First-principles data

With HSE, we obtain for tetragonal NiIr (#141) a calculated band gap of 0.00 eV. Calculations on Zr2Nb3CrN6 (P3m1) (spins ferromagnetic) with HSE03 yield a calculated band gap of 0.00 eV.